We ran GGA-PBEsol on trigonal SrLaPt₂Zn₂ intermetallic (P3̄m1) (remark: without LO-TO splitting) and found that its ω_max(Γ) is 193 cm⁻¹. When rhombohedral indium gallium phosphide InGa₆P₇ (R3m) (+2% biaxial strain in the (0001) plane) is calculated with GGA-PBEsol (remark: without LO-TO splitting), the ω_max(Γ) is 377 cm⁻¹. We ran LDA on cubic YScAl₄ intermetallic (F4̄3m) (remark: without LO-TO splitting) and found that its ω_max(Γ) is 437 cm⁻¹. When CsMgBeBr5 (P1) is calculated with PET-MAD-S 1.6 (machine-learned potential) (remark: without LO-TO splitting), the ω_max(Γ) is 550 cm⁻¹. When CaPtAs2O8 (C2/m) (-1% biaxial strain in the (001) plane) is calculated with GGA-PBEsol (remark: without LO-TO splitting), the ω_max(Γ) is 912 cm⁻¹. When tetragonal In₂Al₂PSb₃ (P4̄m2) is calculated with GAM (remark: without LO-TO splitting), the ω_max(Γ) is 315 cm⁻¹. We ran PET-OMAD-S (machine-learned potential) on YSc2InN (P4/mmm) (-0.75% uniaxial strain along [110]) (remark: without LO-TO splitting) and found that its ω_max(Γ) is 475 cm⁻¹. We ran PET-OMat-S (machine-learned potential) on tetragonal Mo₃RhPt₂ intermetallic (P4/mmm) (remark: without LO-TO splitting) and found that its ω_max(Γ) is 224 cm⁻¹. We ran HSE on orthorhombic ordered SnS₀.₂₅Se₀.₇₅ (Pmmm) (remark: without LO-TO splitting) and found that its ω_max(Γ) is 176 cm⁻¹. We ran SevenNet-0+D3(BJ) (machine-learned potential) on monoclinic In₂AlP₂As (Cm) (remark: without LO-TO splitting) and found that its ω_max(Γ) is 389 cm⁻¹. When trigonal zirconium nitride Zr₆N (P3̄1m) is calculated with PET-MAD-S 1.6 (machine-learned potential) (remark: without LO-TO splitting), the ω_max(Γ) is 478 cm⁻¹. We ran GGA-PBEsol on AlGaTe3 (Cc) (+2% biaxial strain in the (100) plane, other dimensions held) (remark: without LO-TO splitting) and found that its ω_max(Γ) is 326 cm⁻¹. We ran GGA-PBEsol on ScGaN2 (P2/m) (-1.2% biaxial strain in the (100) plane) (remark: without LO-TO splitting) and found that its ω_max(Γ) is 701 cm⁻¹. When hexagonal YPd₂Al intermetallic (P6₃/mmc) is calculated with GGA-PBEsol (remark: without LO-TO splitting), the ω_max(Γ) is 293 cm⁻¹. When rhombohedral RbNbO₃ (rubidium niobate) (R3m) is calculated with HSE (remark: without LO-TO splitting), the ω_max(Γ) is 643 cm⁻¹. When tetragonal Ca₈LiPd₃ intermetallic (P422) is calculated with GGA-PBEsol (remark: without LO-TO splitting), the ω_max(Γ) is 308 cm⁻¹.